Computed values

A neutral chromium-on-copper antisite defect in BaCuCrAs2 (I-4m2, tetragonal) (relative to the pure elements, supercell of 25 atoms) was studied in DFT-PBEsol (remark: doubtful), where its defect formation energy equals 0.28 eV.

Within rev-vdW-DF2, a neutral tungsten-on-molybdenum antisite defect (site 2 of 2) in TaWMo2S8 (Pm, monoclinic) (relative to the pure elements, supercell of 24 atoms) (remark: doubtful: it includes the strain energy of another functional's geometry) is found to have a defect formation energy of 0.24 eV.

A neutral vacant oxygen site (site 2 of 7) in Mg2CdZn4O7 (R3m, rhombohedral) (relative to the pure elements, supercell of 42 atoms) was studied in DFT-r2SCAN, where its defect formation energy equals 4.19 eV.

Within DFT-PBEsol, a neutral vacant titanium site (site 1 of 3) in Ti3SiO8 (Pm, monoclinic) (relative to the pure elements, supercell of 24 atoms) is found to have a defect formation energy of 14.71 eV.

Within DFT-PBEsol, a neutral vacant sulfur site (site 2 of 2) in KCrS2 (R3m, rhombohedral) (relative to the pure elements, supercell of 28 atoms) is found to have a defect formation energy of 3.52 eV.

Within TM, a neutral vacant tantalum site in TaNb2Si2 (P4/mbm, tetragonal) (relative to the pure elements, supercell of 30 atoms) (remark: doubtful: it includes the strain energy of another functional's geometry) is found to have a defect formation energy of 2.66 eV.

Within vdW-DF3-opt2, a neutral vacant platinum site (next to 4 Cu and 4 Pt) in Ba2Pt5Cu5 (Pmmm, orthorhombic) (relative to the pure elements, supercell of 24 atoms) (remark: doubtful: it includes the strain energy of another functional's geometry) is found to have a defect formation energy of 1.84 eV.

A neutral indium-on-zinc antisite defect in ZnInF5 (C2/c, monoclinic) (relative to the pure elements, supercell of 28 atoms) was studied in DFT-HSE06 (remark: doubtful: it includes the strain energy of another functional's geometry), where its defect formation energy equals 1.88 eV.

A neutral B interstitial in LaAg6Al6 (C2/m) (26-atom cell, from the pure elements) was studied in PET-OMAD-S (machine-learned potential), where its defect formation energy equals 1.61 eV.

A neutral P vacancy (next to 4 In) in In5AlP2As4 (P3m1) (48-atom cell, from the pure elements) was studied in DFT-r2SCAN, where its defect formation energy equals 2.71 eV.

A neutral vacant phosphorus site (site 4 of 6) in GaAl4BP6 (P1, triclinic) (relative to the pure elements, supercell of 24 atoms) was studied in revTPSS (remark: doubtful: it includes the strain energy of another functional's geometry), where its defect formation energy equals 3.30 eV.

Within DFT-PBEsol, a neutral vacant aluminum site (site 1 of 2) in Ga4Al2PAs5 (Pm, monoclinic) (relative to the pure elements, supercell of 24 atoms) (remark: doubtful) is found to have a defect formation energy of 3.61 eV.

Within DFT (LDA), a neutral aluminum-on-phosphorus antisite defect in GaAlPAs (Pmm2, orthorhombic) (relative to the pure elements, supercell of 32 atoms) (remark: doubtful: it includes the strain energy of another functional's geometry) is found to have a defect formation energy of 3.36 eV.

A neutral As vacancy in KAs4O6Br (P6/mmm) (36-atom cell, from the pure elements) was studied in DFT-HSE06 (remark: doubtful), where its defect formation energy equals 6.51 eV.

Within SevenNet-l3i5 (machine-learned potential), a neutral vacant nitrogen site (site 5 of 6) in Hf7ZrN6 (Pm, monoclinic) (relative to the pure elements, supercell of 28 atoms) is found to have a defect formation energy of 3.20 eV.

A neutral indium-on-copper antisite defect in CuInCl4 (I-4, tetragonal) (relative to the pure elements, supercell of 30 atoms) was studied in WC, where its defect formation energy equals -0.20 eV.

A neutral vacant gallium site in Sc4AgZnGa2 (R-3m, rhombohedral) (relative to the pure elements, supercell of 32 atoms) was studied in MACE-MPA-0 (machine-learned potential), where its defect formation energy equals 2.20 eV.

A neutral vacant gallium site in Ca2LaCu4Ga2 (C2/m, monoclinic) (relative to the pure elements, supercell of 27 atoms) was studied in DFT-PBEsol, where its defect formation energy equals 2.17 eV.

Within DFT-HSE06, a neutral Pd vacancy (next to 2 Au, 1 Ca and 6 Pd) in CaPd3Au (Imma) (30-atom cell, from the pure elements) (remark: doubtful: it includes the strain energy of another functional's geometry) is found to have a defect formation energy of 0.94 eV.

Within optB88-vdW, a neutral Ga-on-Al antisite (4-fold site) in Y2Zn4GaAl3 (P-4m2) (30-atom cell, from the pure elements) (remark: doubtful: it includes the strain energy of another functional's geometry) is found to have a defect formation energy of 0.09 eV.

A neutral vacant palladium site in CoPdZn6 (P4/mmm, tetragonal) (relative to the pure elements, supercell of 32 atoms) was studied in DFT-PBEsol, where its defect formation energy equals 1.68 eV.

Within DFT-PBEsol, a neutral iron-on-nickel antisite defect in FePtNi2 (I4/mmm, tetragonal) (relative to the pure elements, supercell of 32 atoms) is found to have a defect formation energy of 0.02 eV.

Within DFT-r2SCAN, a neutral vacant tungsten site (next to 2 Ti and 12 W) in Ti3W5 (C2/m, monoclinic) (24-atom simulation cell, Ti-rich chemical potentials) is found to have a defect formation energy of 4.46 eV.

Within DFT-r2SCAN, a neutral vacant platinum site (next to 12 Ni) in MnPt3Ni8 (P2/m, monoclinic) (relative to the pure elements, supercell of 24 atoms) is found to have a defect formation energy of 2.41 eV.

Within r2SCAN+SOC, a neutral vacant aluminum site (site 1 of 2) in In2GaAlSb4 (Pm, monoclinic) (relative to the pure elements, supercell of 32 atoms) (remark: doubtful: it includes the strain energy of another functional's geometry) is found to have a defect formation energy of 2.48 eV.

A neutral vacant nickel site (site 2 of 3) in Ir2Co5Ni3 (Cm, monoclinic) (relative to the pure elements, supercell of 30 atoms) was studied in DFT-r2SCAN, where its defect formation energy equals 1.74 eV.

A neutral Se vacancy (next to 4 Co) in Co5NiSe8 (I-4m2) (28-atom cell, from the pure elements) was studied in DFT-r2SCAN (remark: doubtful: the cells may be in different spin or electronic states, so their differences needn't come from the stated change), where its defect formation energy equals 2.01 eV.

A neutral vacant iridium site (next to 3 Ca and 6 Sn) in CaIrSn (P31m, trigonal) (relative to the pure elements, supercell of 27 atoms) was studied in AM05 (remark: doubtful: it includes the strain energy of another functional's geometry), where its defect formation energy equals 1.46 eV.

Within DFT-PBEsol, a neutral Ge vacancy (next to 3 Ir) in Mg4IrPdGe2 (P-6m2) (32-atom cell, from the pure elements) (remark: doubtful) is found to have a defect formation energy of 2.60 eV.

Within DFT-HSE06, a neutral Sb vacancy (site 1 of 3) in Ga2PSb (P1) (24-atom cell, from the pure elements) (remark: doubtful: it includes the strain energy of another functional's geometry) is found to have a defect formation energy of 2.67 eV.

Within PET-OMAD-S (machine-learned potential), a neutral calcium-on-gallium antisite defect (site 2 of 3) in Ca5Ga3 (Fmmm, orthorhombic) (32-atom simulation cell, Ga-rich chemical potentials) is found to have a defect formation energy of 2.56 eV.

Within PET-OMat-S (machine-learned potential), a neutral nickel-on-gallium antisite defect (4-fold site) in La2Ni4InGa3 (P-4m2, tetragonal) (relative to the pure elements, supercell of 30 atoms) is found to have a defect formation energy of 1.00 eV.